## gaseous [AlBr3]2, name: aluminium tribromide dimer
binary-encounter-Bethe (BEB) theory on Hartree-Fock orbitals with an ωB97M-V threshold results
remark: not checked against measurements
maximum total electron ionization cross section σ_max: 26.8 Å²
electron energy at the peak of the ionisation cross section: 62 eV

## gas-phase dissociative ionization e⁻ + GaMe3(PH3) → GaMe3⁺ + PH3 + 2 e⁻
CCSD(T)//ωB97X-D3(BJ) results
remark: not checked against measurements
0 K thermochemical threshold energy: 8.96 eV

## gaseous GeHEt3, name: triethylgermane
ωB97X-D3(BJ) results
zero-point energy: 5.599 eV

## gaseous SiBr2I2, name: dibromodiiodosilane
binary-encounter-Bethe (BEB) theory on Hartree-Fock orbitals with an ωB97M-V threshold results
remark: not checked against measurements
maximum total electron ionization cross section σ_max: 20.1 Å²
electron energy at the peak of the ionisation cross section: 58 eV

## amorphous In-Ga-O with In:Ga = 2:1, In atom (bonded to 4 O; 3.78 Å from the defect) at interstitial H (charge -1; as H on metal; nearest metals Ga at 1.8 Å, In at 1.8 Å, In at 2.9 Å, Ga at 3.0 Å and Ga at 3.3 Å)
LAK on r²SCAN geometries results
remark: such values missed their lab check, which had only other elements; a learned potential made the glass; usually not the lowest form at this charge
¹¹⁵In quadrupole coupling C_Q (eQV_zz/h): -326 MHz

## cubic Rh (rhodium) in Fm-3m, under uniaxial tension along [111], all other stress components relaxed
r²SCAN results
remark: run without spin, though a magnetic state lies lower at the highest stress; past the first instability in r2SCAN
min. phonon freq. (10% tensile strain, small-supercell q-points, excl. Γ acoustic modes, imaginary if < 0): -1.25 THz
min. phonon freq. (17.5% tensile strain, small-supercell q-points, excl. Γ acoustic modes, imaginary if < 0): -3.39 THz

## amorphous In-Ga-Zn oxide (In:Ga:Zn = 2:3:1), O atom (bonded to 2 In and 1 Ga at 1.87 to 2.09 Å), defect-free, quenched sample 1
LAK on r²SCAN geometries results
remark: such values missed their lab check; a learned potential made the glass
¹⁷O quadrupole coupling C_Q (eQV_zz/h): 5.39 MHz

## amorphous SiO2 with 4.1 OH per nm², band of the O-H stretch of OH bonded to Si (2 modes per cell) at the reacting site before the step O-H* + SiH2I2 → O-SiH2I* + HI, 1.5 nm² cell
PBEsol results
remark: not checked against measurements; one small patch, and a learned potential made the glass
infrared band strength per cell for out-of-plane polarisation: 67 km/mol

## reaction Al(EtCp)Cl2* → AlCl2* + (EtCp)* on Al/Ir-terminated IrAl(110)
RPBE//rev-vdW-DF2 results
ETS − EIS, with the adsorbed reactant as initial state: 0.58 eV
ETS − E(gas-phase reactant): -0.53 eV

## clean TiN(100), reaction [C4H12NSi]* + Mo(NtBu)2(NMe2)2 → NMe2* + [C4H12NSi]Mo(NtBu)2(NMe2)* (Mo(NtBu)2(NMe2)2 = bis(tert-butylimido)bis(dimethylamido)molybdenum) at a full inhibitor layer of bis(dimethylamino)dimethylsilane (bound by SiMe2(NMe2)2 → SiC4H12N* + C2H6N*; 1.1 per nm²), 10 Pa gas pressure, 1.78 nm² cell
transition-state theory on r²SCAN+rVV10 results
remark: not checked against measurements; its electronic state is in doubt; with estimated vibrations
log10(ν / s⁻¹) of the reaction out of the adsorbed state at 250 °C: 8.6
log10 of the forward rate constant from the adsorbed state (s⁻¹) at 250 °C: -17.9

## O vacancy in a stack of monoclinic HfO2(010) sandwiched between Pt(111) electrodes, site coordinated to 3 Hf and 1 Pt, 2.1 Å from the electrode's surface plane at interface 2, 9.4×10¹³ cm⁻²
r²SCAN results
remark: one site in one model
number of electrons donated to the metal gate by the defect, Bader partitioning: 0.85
closest Hf-Hf approach across the vacancy: 3.24 Å

## aqueous-phase Si–C bond cleavage by H2O in Si(CH2SiH3)2(OH)-CH2SiH3 (SiC or SiCO cluster model), 3 further explicit waters, in pure water, an alternative to the lowest path found, dissociative path
r²SCAN-D4/SMD//B3LYP-D4 results
remark: this method missed its lab check; rough, as a constrained structure stands in for a saddle
effective activation Gibbs energy at 25 °C (maximum rise above the lowest preceding minimum, reactants included): 174.3 kJ mol⁻¹

## gaseous GaMe(OtBu), name: (tert-butoxo)(methyl)gallium
ωB97X-D3(BJ) results
Ga Hirshfeld charge: 0.36 e
methyl ligand charge (Hirshfeld): -0.11 e
Hirshfeld charge of the tert-butoxy group: -0.25 e
Hirshfeld Nα − Nβ for the Ga atom: 0.67
Hirshfeld spin on the Me ligand: 0.19
Hirshfeld spin population of the tert-butoxy group: 0.14

## germanium-I, P_Ge-O_i associate, defect charge +1, lattice constants taken from experiment
r²SCAN results
q_Bader(Ge) for one atom 3.9 Å from the defect center: 0.01 e
average net Bader charge of 2 germanium atoms at a distance of 4.0 Å from the defect centre: -0.01 e
average net Bader charge of 2 germanium atoms at a distance of 4.3 Å from the defect centre: 0.02 e
average net Bader charge of 2 germanium atoms at a distance of 4.4 Å from the defect centre: -0.01 e
q_Bader(Ge) for one atom 4.5 Å from the defect center: 0.00 e

## P42/nmc-phase Hf0.5Zr0.5O2 whose cation sites are 9.38% Be and whose O sites are 4.69% vacant, the vacancies compensating the dopant, σ = 0, single SQS configuration, Zr15Hf14Be3O61
r²SCAN+rVV10 results
remark: the tetragonal cell is distorted, and is tetragonal only on average
⟨Z*⟩ of Be: 2.00 e
⟨Z*⟩ of Hf: 5.17 e
⟨Z*⟩ of Zr: 5.30 e
⟨Z*⟩ of O: -2.59 e

## wurtzite GaN with Ca on 8.33% of the cation sites and Zr on 8.33% of the cation sites, (0001) film at -2% biaxial strain, one quasi-random Ga40Ca4Zr4N48 cell
r²SCAN+rVV10 results
remark: not checked against measurements
low-frequency dielectric constant for E ⊥ c, clamped cell: 10.17
ε33^S (static): 12.17

## Al(CH3)Cl2 on the Al-terminated (110) surface of Al3Ta
rev-vdW-DF2 results
remark: this method missed its lab check on binding energies
harmonic Gibbs free energy of adsorption at 10 Pa and 200 °C: -0.70 eV
harmonic Gibbs free energy of adsorption at 10 Pa and 300 °C: -0.44 eV
harmonic Gibbs free energy of adsorption at 10 Pa and 400 °C: -0.18 eV

## Sr-substituted m-phase HfO2 (P21/c) with a Sr cation fraction of 3.12% and a compensating O-vacancy fraction of 1.56%, Hf31SrO63 SQS supercell, one configuration, matched to the polar phase's (001) plane at -2% biaxial strain, own lowest-energy orientation
r²SCAN+rVV10 results
mean Sr charge state from Bader partitioning, positive for electron loss: 1.59 e
mean Hf charge state from Bader partitioning, positive for electron loss: 2.71 e
mean O charge state from Bader partitioning, positive for electron loss: -1.36 e

## gas-phase dissociative ionization e⁻ + SiMe2Br → SiMe2 + Br⁺ + 2 e⁻
CCSD(T)//ωB97X-D3(BJ) results
remark: not checked against measurements
0 K thermochemical threshold energy: 14.70 eV

## wurtzite-phase Al0.67Sc0.33N (0001) layer between two grounded Ti-terminated TiN (111) contacts, 8 cation planes thick, ordered alloy with zigzag chains of the rarer cation, at +2% biaxial strain, rock-salt TiN strained to fit the film, abrupt single-domain model, planes counted from the interface that the polarization points away from
r²SCAN+rVV10 results
remark: not checked against measurements
Bader charge averaged over the cations in cation plane 1: 2.13 e
Bader charge averaged over the cations in cation plane 2: 2.23 e
Bader charge averaged over the cations in cation plane 3: 2.23 e
Bader charge averaged over the cations in cation plane 4: 2.23 e
Bader charge averaged over the cations in cation plane 5: 2.23 e
Bader charge averaged over the cations in cation plane 6: 2.23 e

## Ta(NtBu)(NEt2)3 adsorbed on bare Cu(111), coverage 0.67 per nm², intact
vdW-DF2 results
remark: the same calculation in r2SCAN+rVV10 missed its lab check
adsorption energy, defined as E(adsorbate/surface) − E(surface) − E(free adsorbate): -0.93 eV

## bare Ru(0001), bis(ethylcyclopentadienyl)ruthenium adsorbed on a full inhibitor layer of iodoethane (bound by EtI → C2H4* + I* + ½ H2; 2.5 per nm²), 1.57 nm² cell
r²SCAN+rVV10 results
remark: not checked against measurements
adsorption energy for molecular (undissociated) adsorption, negative if favorable: -0.98 eV

## hydroxylated (0001) surface of α-Al2O3 with a bridging OH density of 15.3 nm⁻², surface Al atom (bonded to 5 O; 1.4 Å below the adsorbate-free surface's top heavy atom) beside the adsorbed product of the step O-H* + MoF6 → O-MoF5* + HF, coverage 0.73 × 10¹⁴ cm⁻²
HSE06 ΔSCF on r²SCAN+rVV10 geometries results
remark: its lab check passed, but had no case like this; the product may have lower forms
Al 2p3/2 binding energy shift relative to the substrate peak: 0.61 eV

## interstitial H in amorphous InGaZnO4 of low density (5.53 g/cm³)
HISS results
remark: a learned potential made the glass; not checked against measurements; some of its traps are shallow in r2SCAN, and may ionise in a larger cell
standard deviation of the ε(+1/-1) transition level across defect sites: 0.20 eV
std. dev. of ε(+1/-1) across sites, each charge state taken after any hop to lower energy: 0.21 eV

## Mg-Zr co-doped wurtzite AlN with 16.7% Mg and 16.7% Zr on the cation sites, (0001) epitaxial film, +2% biaxial strain, alloy modeled by one Al32Mg8Zr8N48 SQS
r²SCAN+rVV10 results
mean Born effective charge of N, ⊥ c: -2.69 e
mean Z*∥(N), parallel to c: -2.93 e

## near-interface dangling-bond defect on a Si atom bonded to three other Si atoms, in La-doped HfO2/SiO2 on (001) silicon, 0.7 Å inside the Si from interface 1, where its top (001) surface meets SiO2
HSE06 results
remark: one site in one model
total spin magnetic moment (q = 0): 1 Bohr magnetons
length of the shortest bond formed by the Si atom, with Si, in the 0 charge state: 2.319 Å
net atomic charge on the Si atom from IAO population analysis, charge state 0: -0.04 e
largest atomic Hirshfeld spin population, on Si, charge state 0: 0.55 Bohr magnetons

## hexagonal Zr5Al4 in P63/mcm
rev-vdW-DF2 results
enthalpy of formation at 298 K (harmonic approximation): -0.425 eV atom⁻¹

## a-In2O3, In atom (bonded to 5 O; 2.94 Å from the defect) at interstitial H (charge +1; as a hydroxyl; nearest metals In at 2.6 Å, In at 2.7 Å, In at 2.8 Å, In at 2.9 Å and In at 3.1 Å)
r²SCAN results
remark: such values missed their lab check, which had only other elements; a learned potential made the glass
¹¹⁵In quadrupole coupling C_Q (eQV_zz/h): 263 MHz
quadrupolar asymmetry parameter ηQ: 0.07

## amorphous WO3 with 4.1 OH per nm² (a model of tungsten's native oxide) versus amorphous SiO2 with 4.1 OH per nm², initial uptake of tricarbonyl(trimethylenemethane)ruthenium with no inhibitor, precursor at 10 Pa
transition-state theory on optB88-vdW//r²SCAN+rVV10 (no better than guessing on published processes) results
remark: r2SCAN+rVV10 missed its lab check on sticking probabilities; first steps on ideal surfaces, not a film's selectivity; one patch of a glass that a learned potential made; the reference surface relaxed to a lower form; the slab has a lower form; this approach missed its lab check on selectivity
log10 of the uptake rate ratio, surface-oxidized W versus SiO2, 150 °C: -1.5

## interstitial fluorine in amorphous indium gallium zinc oxide (In:Ga:Zn = 3:1:2), site of a twofold-coordinated fluoride anion at charge -1, F–Zn distances of 2.01 and 2.17 Å, Fermi energy at the conduction band edge, with respect to ½F2
HSE06 results
remark: a learned potential made the glass; not checked against measurements; one site in one model
E^f (q = -1): -2.86 eV

## reaction Ir(MeCp)(cod)(g) + 14 HCOOH(g) → Ir(s) + 28 CO(g) + 47/2 H2(g), cod: 1,5-cyclooctadiene
CCSD(T) with measured sublimation enthalpies results
heat of reaction at 298 K (ΔH): 20.51 eV

## β-Si3N4(0001) with 6.0 NH2/nm² and 6.0 NH/nm², band of the N-H stretch of hydrogen-bonded NH bonded to two Si (the higher in wavenumber of 2 such; one mode per cell) at the reacting site after the step N-H* + SiH2I2 → N-SiH2I* + HI, 1.5 nm² supercell
PBEsol results
remark: not checked against measurements; the product may have lower forms; rough, from few k-points
total in-plane IR intensity per cell (both components added): 400 km/mol